Calculated properties

DFT-r2SCAN gives CsRbPtBi2 in Cmcm a formation energy of -0.48 eV/atom.
DFT-r2SCAN gives Ca2LaYGa4Si2Ge2 in C2/m a formation energy of -0.64 eV/atom.
MACE-MPA-0 (machine-learned potential) predicts that HfNbCSn in P-3m1 has a formation energy of -0.66 eV/atom.
r2SCAN+SOC predicts that CdSnHg2Se4 in Pmn21 (remark: doubtful: it includes the strain energy of another functional's geometry) has a formation energy of -0.34 eV/atom.
DFT-r2SCAN predicts that InGa3N2Sb2 in R3m has a formation energy of 0.13 eV/atom.
rVV10 predicts that a 2D form of HfZrSe2Te2 in Pm (1L nanosheet) has a formation energy of -0.93 eV/atom.
DFT-r2SCAN gives Mg2Y3Ag in P4/mmm a formation energy of -0.19 eV/atom.
DFT-PBEsol predicts that MnFe3Co2Ni4 in Pmm2 (remark: doubtful) has a formation energy of -0.01 eV/atom.
DFT-PBEsol predicts that ZrTi3Co4Ni4Zn4 in I222 has a formation energy of -0.37 eV/atom.
DFT-PBEsol predicts that CaPtP in Pmc21 has a formation energy of -1.17 eV/atom.
MACE-MPA-0 (machine-learned potential) predicts that a 2D form of ZrSnS2Se2 in Cm (1L nanosheet) (remark: doubtful: it includes the strain energy of another functional's geometry) has a formation energy of -0.85 eV/atom.
DFT-PBEsol gives La3Pt3P2 in Cmcm a formation energy of -1.24 eV/atom.
DFT-PBEsol gives Ag2InGaGeO6 in C2 a formation energy of -1.30 eV/atom.
optB88-vdW predicts that PtSe2Br2 in C2/m (remark: doubtful: it includes the strain energy of another functional's geometry) has a formation energy of -0.46 eV/atom.
SOGGA predicts that HfZrNb2Sn2 in I4mm (remark: doubtful: it includes the strain energy of another functional's geometry) has a formation energy of -0.43 eV/atom.
r2SCAN+rVV10 gives Cs2PbSn2Te4 in C2/m a formation energy of -0.72 eV/atom.